Computed values

compound	space group	theory	computed electronic band gap [eV]
HfZr2Se3S3	P1	rVV10	0.54
MgCd4S2Se3	#44	hybrid DFT (HSE06)	1.97